Simulation summary

compound	space group	case	functional	remark	computed E_gap [eV]	measured
LiCoN	Pmn2₁	-	hybrid DFT (HSE06)	-	0.00	-
Ba₂SrCaP₂O	Cmme	-	B1WC	-	1.35	-
Cu₃NiTe₄	P-43m	-	DFT (LDA)	-	0.00	-
Ag₂SnSe₃	Cmc2₁	-	DFT (PBEsol)	doubtful: the gap is so narrow that the bands may be crossed or inverted	0.02	Ag2SnSe3 (phase not stated): band gap = 0.81 eV (293 K, photoelectric measurements)
AlSeCl₇	P1	-	HSE06+D3(BJ)	-	4.15	-
Pb₂YSbO₆	Fm-3m	on the lattice of Ba2YSbO6	GW (G0W0@r²SCAN)	-	2.87	-
FeSi₅	I4/mcm	-	PBEsol+DMFT	-	0.00	-
MnCoTiSi₂	I-4m2	-	hybrid DFT (HSE06)	-	0.00	-
Y₃Sc₃B₂N₈	R3m	-	hybrid DFT (HSE06)	-	0.82	-
RuNiAl	P3m1	on the lattice of CoNiAl	hybrid DFT (HSE06)	-	0.00	-
MoSi2-type Ti₂Pd	-	-	rev-vdW-DF2	-	0.00	-
chalcopyrite-type CuPN₂	-	-0.8% biaxial strain in the (100) plane	vdW-DF-cx	-	1.69	-
TiMnCoGa	F-43m	-1.6% biaxial strain in the (001) plane	AM05	-	0.00	-
Pt₃S₃TeSe₂	Cm	-0.8% biaxial strain in the (001) plane	hybrid DFT (HSE06)	-	0.00	-
Nb2Ru3IrCo2	Pmm2	at 10 GPa	DFT (PBEsol)	-	0.00	-
SrP₂PtO₆	R-3	on the lattice of SrB2PtO6	hybrid DFT (HSE06)	-	2.70	-
Th₂NiSnN₂As₂	P-4m2	-	hybrid DFT (HSE06)	-	0.00	-
TiNi₄Al₅	P4/mmm	+1% biaxial strain in the (001) plane	hybrid DFT (HSE06)	-	0.00	-
Hg₄P₆N₁₂S	I-43m	-	B3LYP	-	3.67	-
Sr₅Se₂S₂Te	Immm	-	DFT (PBEsol)	-	1.81	-
FeSn₂	Fddd	spins ferromagnetic	DFT (LDA)	-	0.00	-
C₃H₅N₃O₄	Cc	at 3 GPa	HSE06+D3(BJ)	-	4.89	-
VMoCl₆	R-3	-	DFT (r2SCAN)	-	0.22	-
RbSeO₄F	P-1	-	M08-SO	-	9.01	-